Calculated properties

formula	symmetry	case	method	remark	result
interstitial Be impurity in hydrogenated silicon nitride dielectric (amorphous SiN:H, [H] = 20 at.%)	-	charge 0, mean over cells	DD-PBE0 on r²SCAN geometries	not checked against measurements; the glass is a bond-switching model; a lower path may be missing; may be too low, as a lower state was found; the guest binds to a flaw of the glass in some cells	Em for migration 10 Å away from the lowest-energy site 3.10 eV
Si0.5Ge0.5(100) with OH on the Si atom and H on the Ge atom of every dimer, alternating sides along the row	-	band of the skeletal bend at Hf bonded to three N and O (mixed with the torsion of CH3 bonded to N; skeletal bend at N bonded to two C and Hf; one mode per cell) at the reacting site after the step O-H* + Hf(NMe2)4 → O-Hf(NMe2)3* + HNMe2, 1.2 nm² cell	PBEsol	not checked against measurements; one random arrangement of the alloy; the product may have lower forms; rough, from few k-points	IR intensity per cell summed over both in-plane directions 8.6 km/mol
Si–O bond cleavage in Si(OH)F2-OSiH3 (a cluster model of SiO2) by HF in aqueous solution	-	no further explicit waters, etchant at 1 mol/L, associative path	LC-ωPBE-D3(BJ)/SMD//B3LYP-D4	this method missed its lab check	Gibbs free energy of activation ΔG‡ at 25 °C for the greatest climb from the reactants or any previously reached minimum 96.1 kJ/mol; log10 of the pseudo-first-order Eyring rate constant per bond in s⁻¹ at 25 °C and 1 mol/L etchant -4.0
hydroxylated (0001) slab of wurtzite ZnO (bridging OH: 5.6 nm⁻²)	-	C atom (in C5H14NOSn; bonded to H, 2 C and Sn) of the adsorbed product of the step O-Sn(iPr)(NMe2)2* + H2O → O-Sn(iPr)(NMe2)(OH)* + HNMe2 (earlier: Sn(iPr)(NMe2)3 binds at O-H and loses NMe2 as HNMe2), coverage 0.92 per nm²	r²SCAN on r²SCAN+rVV10 geometries	the slab has an unscreened polarization field; the product may have lower forms	Bader effective charge of carbon in the ground state -0.29 e; atoms-in-molecules (AIM) charge on C with the core vacancy present and its charge counted -1.15 e; increase in the adsorbate's Bader electron population with the core hole (an overestimate of the charge transfer) 0.26
AlN(10-10), with one OH on each top Al and one H on each top N	-	band of the antisymmetric deformation of CH3 bonded to Si (6 modes per cell) at the reacting site after the step O-H* + SiMe3(NMe2) → O-SiMe3* + HNMe2, 0.9 nm² cell	PBEsol	not checked against measurements; the product may have lower forms; rough, from few k-points	IR intensity per cell summed over both in-plane directions 9.0 km/mol
Cl loss from adsorbed Al(CH3)2Cl to give Al(CH3)2* and Cl* on the Al/Rh termination of RhAl(110) in the presence of preadsorbed Rh (15.8 atoms nm⁻²)	-	1.01 nm² cell	RPBE//rev-vdW-DF2	an adsorbed state may be short-lived; it may split as it lands	activation energy from the adsorbed reactant 0.16 eV
CoSi2	Fm-3m, cubic	random distribution of interstitial carbon, 12.1 per 100 lattice sites, begun on the site that a DFT search chose, begun with parallel moments	LDA on PBEsol geometries	the interstitials may not be on their most stable site; many defects may have changed form on relaxing; some light atoms bonded to each other; not fully relaxed	ΔE per interstitial, started instead from the MLIP-selected site 0.21 eV; change in total energy per interstitial, starting instead near sites of Co and pushing those atoms between the sites 0.32 eV
Cu(111) (clean surface)	-	C atom (bonded to 3 H and Al) of intact adsorbed AlMe, coverage 1.14 per nm²	r²SCAN+rVV10	-	bond length d(C-H) 1.09 Å; bond length d(C-Al) 1.94 Å; perpendicular height above the outermost heavy atom of the adsorbate-free substrate 3.8 Å